Simulation summary

[DFT-HSE06] Al4 Sc1 Ta2 [I4/mmm], Al 2p3/2 level: binding energy with respect to EF = 72.09 eV
[DFT-r2SCAN] Ni3 Sn2 [Pnma], Ni 2p level, reference: NiAl, in space group 221: binding energy with respect to EF = 852.32 eV, BE shift = -0.48 eV, initial-state component of the XPS chemical shift = -0.33 eV, core-level shift due to final-state effects = -0.15 eV
[DFT-r2SCAN] alpha-IrSn4, Ir 4f level, reference: iridium, in space group 225: binding energy with respect to EF = 60.23 eV, BE shift = -0.57 eV, initial-state component of the XPS chemical shift = -0.87 eV, core-level shift due to final-state effects = 0.30 eV
[DFT-r2SCAN] SrPdPtSi2 [I-4m2], Si 2p core level, reference: silicon, in space group 227: binding energy with respect to EF = 99.05 eV, BE shift = 0.26 eV, initial-state component of the XPS chemical shift = 0.77 eV, core-level shift due to final-state effects = -0.50 eV